Computed values

compound, symmetry, functional, atomic volume [Å³ per atom]
Co6Ga4Sn3Ge, C2, PET-OMat-S (machine-learned potential), 14.9
MgBeGe2P4, I-4, HSE06 hybrid DFT, 19.6
BiSbSeTe2, P2/m, PET-OMAD-S+D3(BJ) (machine-learned potential), 28.9
ordered CrFe2Al0.5Ga0.5, P-4m2, r2SCAN meta-GGA, 12.6